Calculated properties

rev-vdW-DF2 run on C2H6 adsorbed on Rh(111) finished: max. C-H bond length (adsorbate) = 1.11 Å, C–C bond distance in the adsorbate = 1.52 Å